Simulation summary

Task: estimate the HSE03 result for Pd₅Pb₇ in I4mm (using the Pd₅Sn₇ cell parameters).
Answer: computed band gap 0.00 eV

Task: estimate the HSE06 hybrid DFT result for MgCd₂Te₃ in Cmc2₁ ([001] axis strained uniaxially by -1.5%).
Answer: computed band gap 2.16 eV

Task: estimate the vdW-DF2 result for Ca₂PtP in Amm2 (remark: doubtful: it relaxed to a cell whose proportions differ from the given one's by over 8%).
Answer: computed band gap 0.00 eV

Q: What does DFT-LDA give for KAg₂CuO₂ in I4/mmm?
A: The computed band gap is 0.00 eV.

Task: estimate the PBEsol+D3(BJ) result for orthorhombic beryllium silicon nitride in Pna2₁.
Answer: computed band gap 4.97 eV

In experiments on unstrained La2O3 (P-3m1), the band gap is 6.0 eV (indirect, approximate).
Task: estimate the GW (G0W0@r2SCAN) result for hexagonal lanthanum sesquioxide (+2.4% shear, axes [0001] and [112̄0]).
Answer: computed band gap 5.64 eV

Measurements on Ta3Pb (Pm-3n) find a band gap of 0 eV (a metal, no gap).
Q: What does r2SCAN meta-GGA give for Ta₃Pb in P4/mmm?
A: The computed band gap is 0.00 eV.

Q: What does RS-DDH give for Ga₃PAs₂ in P3m1?
A: The computed band gap is 1.38 eV.